Computed values

r²SCAN gives trigonal AgO9Pu2Rb3 (P-3m1) a valence-band separation E_v1 − E_v2 within the VBM spin channel of 0.00 eV. r²SCAN predicts that monoclinic Ti5Zr (C2/c) has a zirconium electric field gradient (V_zz) of -4.28 ×10²¹ V/m², an EFG asymmetry (Zr) of 0.19, a Zr quadrupolar coupling magnitude of 18.2 MHz and a position of the highest-frequency peak in the zirconium NQR spectrum of 5.42 MHz. r2SCAN+U gives Ca2CrTa2O8 (P-1) an electron DOS mass m_de of 11 mₑ, an electron effective density of states (Nc) at 300 K of 8.6e+20 cm^-3, an energy difference from the first conduction band to the next with the same spin of 0.23 eV, a DOS effective mass m*_DOS (holes) of 27 mₑ, a valence-band effective DOS at 300 K of 3.5e+21 cm^-3 and a valence-band separation E_v1 − E_v2 within the VBM spin channel of 0.40 eV. r²SCAN gives BaSr4Co2N4 (P4/ncc) a ⟨V_Bader⟩(Ba) of 31.6 Å³, a ⟨V_Bader⟩(Sr) of 20.4 Å³, a ⟨V_Bader⟩(Co) of 23.4 Å³ and a ⟨V_Bader⟩(N) of 20.0 Å³. HSE predicts that rhombohedral Ce6O12Pa (R-3) has a calculated electronic band gap of 0.00 eV. HSE gives hexagonal HgI3Ti (P-6c2) a calculated smallest valence-to-conduction band separation at the same k-point of 1.18 eV and a calculated band gap in the presence of spin-orbit coupling of 1.07 eV. r²SCAN gives NaBrF4 (I4/mcm) a cell volume per atom of 14.2 Å^3/atom. r²SCAN gives Pt2Zn3 (Fdd2) a formation energy of -0.50 eV atom⁻¹.